DFT results

PdAg (#187), neutral interstitial N, 36-site supercell
functional: TM
D(E) averaged from about 0.4 eV below to about 0.4 eV above E_F: 0.466 states/eV per atom

Y₂Ni₄GeSb₃ (#115), substitutional As impurity at the Sb site (4-fold site), substitution level 1/12
functional: DFT-PBEsol
D(E) averaged from about 0.4 eV below to about 0.4 eV above E_F: 0.474 states/eV per atom

Co₇Ga (#225), substitutional Sn impurity at the Ga site, substitution level 1/4
functional: r2SCAN+rVV10
D(E) averaged from about 0.4 eV below to about 0.4 eV above E_F: 0.754 states/eV per atom
spin polarization around the Fermi energy: -61.70 %
total spin moment m_s of the cell: 47.26 μB
largest local magnetic moment (spin contribution): 1.915 μB

ZrMo₂Se₄Te₂, neutral Mo vacancy (next to 5 Se and 1 Te) in a sheet, 27-site supercell
functional: DFT (LDA)
D(E) averaged from about 0.4 eV below to about 0.4 eV above E_F: 0.566 states/eV per atom

Nb₃V₂C₂N₃ (#156)
functional: DFT (LDA)
D(E) averaged from about 0.4 eV below to about 0.4 eV above E_F: 0.532 states/eV per atom

A15 Nb3Pt (Pm-3n), Pb substituting for Nb, 8.33% Pb
functional: r2SCAN+SOC
D(E) averaged from about 0.4 eV below to about 0.4 eV above E_F: 0.817 states/eV per atom

Sr₂Ni₃ (#64)
functional: DFT-PBEsol
D(E) averaged from about 0.4 eV below to about 0.4 eV above E_F: 0.827 states/eV per atom
shear modulus (VRH average): 28.41 GPa
VRH Young's modulus: 74.12 GPa
isotropic Poisson ratio (VRH): 0.304
longitudinal wave velocity of the polycrystalline aggregate: 4.098 km/s
aggregate shear-wave velocity V_S: 2.173 km/s

Ti₂Pd₂Ni₂InAl (#115), neutral Ti vacancy (8-fold site), 32-site supercell
functional: r2SCAN+rVV10
D(E) averaged from about 0.4 eV below to about 0.4 eV above E_F: 0.687 states/eV per atom

Cu2Al3 (P-3m1), Ag substituting for Al (11-fold site), 1 in 18
functional: TASK
D(E) averaged from about 0.4 eV below to about 0.4 eV above E_F: 0.212 states/eV per atom

SrAuCuGe₂ (#119), substitutional Al impurity at the Ge site, substitution level 1/10
functional: DFT-PBEsol
D(E) averaged from about 0.4 eV below to about 0.4 eV above E_F: 0.341 states/eV per atom

ScBiS₂ (#15)
functional: DFT-HSE06
D(E) averaged from about 0.4 eV below to about 0.4 eV above E_F: 0.122 states/eV per atom

CrB-type TaB, substitutional Cd impurity at the Ta site, substitution level 1/14
functional: LAK
D(E) averaged from about 0.4 eV below to about 0.4 eV above E_F: 0.214 states/eV per atom

NbWMo2 (F-43m)
functional: r2SCAN+SOC
remark: doubtful
D(E) averaged from about 0.4 eV below to about 0.4 eV above E_F: 0.474 states/eV per atom

PtZn₃ (#59), substitutional Au impurity at the Pt site, substitution level 1/8
functional: DFT-HSE06
D(E) averaged from about 0.4 eV below to about 0.4 eV above E_F: 0.230 states/eV per atom

Ba₂Ir₂AlIn₇ (#10)
functional: DFT-r2SCAN
D(E) averaged from about 0.4 eV below to about 0.4 eV above E_F: 0.316 states/eV per atom
ΔE_mix vs. Pmma BaIrIn₄ and Pmma BaIrAl₄: -34.32 meV/atom

LaRhBN (#129), substitutional Gd impurity at the La site, substitution level 1/8
functional: DFT-PBEsol
D(E) averaged from about 0.4 eV below to about 0.4 eV above E_F: 0.227 states/eV per atom
spin polarization around the Fermi energy: -4.78 %
total spin moment m_s of the cell: 6.964 μB
largest local magnetic moment (spin contribution): 6.800 μB